Simulation summary

formula & symmetry & method & result \\
\hline
Nb5 Se8 & C2/m & r²SCAN+rVV10 & exfoliation energy 27.5 meV Å⁻² \\
Zr5Se8 & Cm & r²SCAN+rVV10 & exfoliation energy 22.5 meV Å⁻²; exfoliation energy E$_{exf}$ (dispersion term omitted) 5.6 meV Å⁻² \\
Hf2 Te1 & P4/nmm & r²SCAN+D3 & exfoliation energy 34.4 meV Å⁻²; exfoliation energy E$_{exf}$ (dispersion term omitted) 7.2 meV Å⁻² \\
Ag1 Ga1 P2 S6 & Pbca & r²SCAN+rVV10 & exfoliation energy 16.7 meV Å⁻² \\
S8 Ta5 & C2/m & r²SCAN+rVV10 & exfoliation energy 27.0 meV Å⁻²; exfoliation energy E$_{exf}$ (dispersion term omitted) 5.4 meV Å⁻² \\
Cl1 I1 Pt1 Rh1 Se2 & P$\bar{1}$ & rev-vdW-DF2 & exfoliation energy 14.5 meV Å⁻² \\
Pb1 Se2 Sn1 & Cm & vdW-DF3-opt2 & exfoliation energy 31.4 meV Å⁻² \\
Ge1 Se1 & Cmcm & r²SCAN+rVV10 & exfoliation energy 28.0 meV Å⁻²; exfoliation energy E$_{exf}$ (dispersion term omitted) 10.8 meV Å⁻² \\